When BaBi2Si3O9(TeO3) [P213] (temperature: 300) is calculated with Boltzmann equation in r2SCAN, the Tr(κL)/3 at room temperature from DFT (r2SCAN) and the Boltzmann transport equation is 1.64 W/(m K), the lattice thermal conductivity along the least conductive direction at room temperature (BTE, r2SCAN) is 1.64 W/(m K), the κL anisotropy (max/min) at room temperature from the r²SCAN phonon BTE is 1.00, the mean phonon Γ/ω (r2SCAN, 300 K) is 3.1 % and the wave-like tunneling fraction of the lattice thermal conductivity at room temperature from the Boltzmann transport equation with r2SCAN is 30.01 %.
We ran Boltzmann equation in r2SCAN+rVV10 on stannite Cu₂HgSiTe₄ (temperature: 300) and found that its Tr(κL)/3 at room temperature from DFT (r2SCAN) and the Boltzmann transport equation is 2.60 W/(m K), its lattice thermal conductivity along the least conductive direction at room temperature (BTE, r2SCAN) is 2.15 W/(m K), its κL anisotropy (max/min) at room temperature from the r²SCAN phonon BTE is 1.32, its average phonon broadening relative to mode frequency at room temperature from the BTE with the r2SCAN functional is 2.15 % and its wave-like tunneling fraction of the lattice thermal conductivity at room temperature from the Boltzmann transport equation with r2SCAN is 3.22 %.
When PdPtSe2 [P42/m] (temperature: 300, grain: 50) is calculated with Boltzmann equation in r2SCAN (remark: without scattering by electrons), the Tr(κL)/3 at room temperature from DFT (r2SCAN) and the Boltzmann transport equation is 11.38 W/(m K), the lattice thermal conductivity along the least conductive direction at room temperature (BTE, r2SCAN) is 10.59 W/(m K), the κL anisotropy (max/min) at room temperature from the r²SCAN phonon BTE is 1.11 and the r²SCAN κl,avg at room temperature and grain size d = 50 nm is 3.6 W/(m K).
We ran Boltzmann equation in r2SCAN+rVV10 on GaSe₃ [No. 2] (temperature: 300) (remark: relaxed again to a c axis 7% shorter than its try's) and found that its Tr(κL)/3 at room temperature from DFT (r2SCAN) and the Boltzmann transport equation is 0.98 W/(m K), its lattice thermal conductivity along the least conductive direction at room temperature (BTE, r2SCAN) is 0.29 W/(m K), its κL anisotropy (max/min) at room temperature from the r²SCAN phonon BTE is 5.25, its average phonon broadening relative to mode frequency at room temperature from the BTE with the r2SCAN functional is 2.10 % and its wave-like tunneling fraction of the lattice thermal conductivity at room temperature from the Boltzmann transport equation with r2SCAN is 8.76 %.
When ordered Hg₀.₅Cd₀.₅Te [No. 160] is calculated with Boltzmann equation in r2SCAN, the Tr(κL)/3 at room temperature from DFT (r2SCAN) and the Boltzmann transport equation is 1.37 W/(m K), the lattice thermal conductivity along the least conductive direction at room temperature (BTE, r2SCAN) is 1.25 W/(m K), the κL anisotropy (max/min) at room temperature from the r²SCAN phonon BTE is 1.15, the average phonon broadening relative to mode frequency at room temperature from the BTE with the r2SCAN functional is 5.30 % and the wave-like tunneling fraction of the lattice thermal conductivity at room temperature from the Boltzmann transport equation with r2SCAN is 5.00 %.
When PdPtS₂ [No. 47] (temperature: 300) is calculated with Boltzmann equation in r2SCAN, the Tr(κL)/3 at room temperature from DFT (r2SCAN) and the Boltzmann transport equation is 51.01 W/(m K), the lattice thermal conductivity along the least conductive direction at room temperature (BTE, r2SCAN) is 41.53 W/(m K), the κL anisotropy (max/min) at room temperature from the r²SCAN phonon BTE is 1.63, the mean phonon Γ/ω (r2SCAN, 300 K) is 0.3 % and the wave-like tunneling fraction of the lattice thermal conductivity at room temperature from the Boltzmann transport equation with r2SCAN is 0.10 %.
We ran Boltzmann equation in r2SCAN on LiCuBeSiS₄ [No. 82] (temperature: 300) and found that its Tr(κL)/3 at room temperature from DFT (r2SCAN) and the Boltzmann transport equation is 7.48 W/(m K), its minimum over directions of the r2SCAN lattice thermal conductivity (LTC) at room temperature is 7.30 W/(m K), its κL anisotropy (max/min) at room temperature from the r²SCAN phonon BTE is 1.07, its average phonon broadening relative to mode frequency at room temperature from the BTE with the r2SCAN functional is 1.73 % and its wave-like tunneling fraction of the lattice thermal conductivity at room temperature from the Boltzmann transport equation with r2SCAN is 2.30 %.
We ran Boltzmann equation in r2SCAN on Mg₂W₃O₈ [No. 186] (temperature: 300) and found that its Tr(κL)/3 at room temperature from DFT (r2SCAN) and the Boltzmann transport equation is 19.87 W/(m K), its minimum over directions of the r2SCAN lattice thermal conductivity (LTC) at room temperature is 11.3 W/(m K), its κL anisotropy (max/min) at room temperature from the r²SCAN phonon BTE is 2.13, its average phonon broadening relative to mode frequency at room temperature from the BTE with the r2SCAN functional is 0.71 % and its wave-like tunneling fraction of the lattice thermal conductivity at room temperature from the Boltzmann transport equation with r2SCAN is 1.24 %.
We ran Boltzmann equation in r2SCAN on GaPON₂ [No. 9] (temperature: 300) and found that its Tr(κL)/3 at room temperature from DFT (r2SCAN) and the Boltzmann transport equation is 24.88 W/(m K), its minimum over directions of the r2SCAN lattice thermal conductivity (LTC) at room temperature is 19.3 W/(m K), its κL anisotropy (max/min) at room temperature from the r²SCAN phonon BTE is 1.57, its average phonon broadening relative to mode frequency at room temperature from the BTE with the r2SCAN functional is 0.87 % and its wave-like tunneling fraction of the lattice thermal conductivity at room temperature from the Boltzmann transport equation with r2SCAN is 0.40 %.
We ran Boltzmann equation in r2SCAN+rVV10 on ZnBe₂Se₃ [No. 9] (temperature: 300, grain: 20) and found that its Tr(κL)/3 at room temperature from DFT (r2SCAN) and the Boltzmann transport equation is 19.73 W/(m K), its lattice thermal conductivity along the least conductive direction at room temperature (BTE, r2SCAN) is 18.11 W/(m K), its κL anisotropy (max/min) at room temperature from the r²SCAN phonon BTE is 1.16, its average phonon broadening relative to mode frequency at room temperature from the BTE with the r2SCAN functional is 0.52 %, its wave-like tunneling fraction of the lattice thermal conductivity at room temperature from the Boltzmann transport equation with r2SCAN is 0.58 % and its average lattice thermal conductivity at room temperature for a grain size of 20 nm (r2SCAN+rVV10) is 3.6 W/(m K).
We ran Boltzmann equation in r2SCAN+rVV10 on SrCaPbSe₃ [No. 107] (temperature: 300) and found that its Tr(κL)/3 at room temperature from DFT (r2SCAN) and the Boltzmann transport equation is 3.27 W/(m K), its lattice thermal conductivity along the least conductive direction at room temperature (BTE, r2SCAN) is 1.90 W/(m K), its κL anisotropy (max/min) at room temperature from the r²SCAN phonon BTE is 2.08, its average phonon broadening relative to mode frequency at room temperature from the BTE with the r2SCAN functional is 2.69 % and its wave-like tunneling fraction of the lattice thermal conductivity at room temperature from the Boltzmann transport equation with r2SCAN is 5.40 %.
When Rb₇NbBi₂Sb₂ [No. 4] (temperature: 300) is calculated with Boltzmann equation in r2SCAN+rVV10, the Tr(κL)/3 at room temperature from DFT (r2SCAN) and the Boltzmann transport equation is 0.28 W/(m K), the lattice thermal conductivity along the least conductive direction at room temperature (BTE, r2SCAN) is 0.27 W/(m K), the κL anisotropy (max/min) at room temperature from the r²SCAN phonon BTE is 1.09, the r2SCAN+vdW average phonon linewidth-to-frequency ratio at room temperature is 4.0 % and the off-diagonal share of the phonon thermal conductivity at room temperature (r2SCAN including dispersion interactions) is 37 %.
When Be₂As₂O₇ [No. 31] (temperature: 300) is calculated with Boltzmann equation in r2SCAN, the Tr(κL)/3 at room temperature from DFT (r2SCAN) and the Boltzmann transport equation is 9.78 W/(m K), the minimum over directions of the r2SCAN lattice thermal conductivity (LTC) at room temperature is 7.60 W/(m K), the κL anisotropy (max/min) at room temperature from the r²SCAN phonon BTE is 1.69, the average phonon broadening relative to mode frequency at room temperature from the BTE with the r2SCAN functional is 1.03 % and the wave-like tunneling fraction of the lattice thermal conductivity at room temperature from the Boltzmann transport equation with r2SCAN is 2.75 %.
When MgSc₂O₄ [No. 227] (temperature: 300) is calculated with Boltzmann equation in r2SCAN, the Tr(κL)/3 at room temperature from DFT (r2SCAN) and the Boltzmann transport equation is 23.06 W/(m K), the minimum over directions of the r2SCAN lattice thermal conductivity (LTC) at room temperature is 23.1 W/(m K), the κL anisotropy (max/min) at room temperature from the r²SCAN phonon BTE is 1.00, the average phonon broadening relative to mode frequency at room temperature from the BTE with the r2SCAN functional is 1.13 % and the wave-like tunneling fraction of the lattice thermal conductivity at room temperature from the Boltzmann transport equation with r2SCAN is 3.08 %.
When Y₂TeS₂ [No. 71] (temperature: 300) is calculated with Boltzmann equation in r2SCAN+rVV10, the Tr(κL)/3 at room temperature from DFT (r2SCAN) and the Boltzmann transport equation is 4.79 W/(m K), the lattice thermal conductivity along the least conductive direction at room temperature (BTE, r2SCAN) is 3.45 W/(m K), the κL anisotropy (max/min) at room temperature from the r²SCAN phonon BTE is 1.61, the r2SCAN+vdW average phonon linewidth-to-frequency ratio at room temperature is 6.5 % and the wave-like tunneling fraction of the lattice thermal conductivity at room temperature from the Boltzmann transport equation with r2SCAN is 2.32 %.
We ran Boltzmann equation in r2SCAN+rVV10 on AgCu₂TaTe₄ [No. 111] (temperature: 300) and found that its Tr(κL)/3 at room temperature from DFT (r2SCAN) and the Boltzmann transport equation is 3.73 W/(m K), its lattice thermal conductivity along the least conductive direction at room temperature (BTE, r2SCAN) is 2.71 W/(m K), its κL anisotropy (max/min) at room temperature from the r²SCAN phonon BTE is 1.56, its average phonon broadening relative to mode frequency at room temperature from the BTE with the r2SCAN functional is 1.40 % and its wave-like tunneling fraction of the lattice thermal conductivity at room temperature from the Boltzmann transport equation with r2SCAN is 1.17 %.